DFT results

Cu(111) with adsorbed CHC(O)CFO
functional: rev-vdW-DF2
d(C_ads–Cu_surf), shortest: 2.03 Å
d(O_ads–Cu_surf), shortest: 1.97 Å
intra-adsorbate C–H bond length: 1.10 Å
longest C–C bond in the adsorbed species: 1.52 Å
maximum C-O bond length within the adsorbate: 1.28 Å
intra-adsorbate C–F bond length: 1.35 Å